First-principles data

We ran r2SCAN+rVV10 on a neutral Sn atom on Si's site in (001)-oriented silicon strained +1.5% in plane, with its 2×1 surface capped by hydrogen (2.44 nm² supercell) and found that its Hirshfeld charge of the Sn atom (in the sixth atomic layer) is 0.08 e and its Hirshfeld charge of the Sn atom (in the ninth atomic layer) is 0.08 e.